Simulation summary

crystal & space group & observed & method & cell parameter a [Å] & lattice constant c [Å] & volumetric mass density [g cm⁻³] & average nearest-neighbor distance [Å] \\
\hline
Mn3N2 & I4/mmm & a = 2.974, c = 12.126 Å (tetragonal) & GGA-PBEsol & 2.796 & 11.87 & 6.903 & 1.897 \\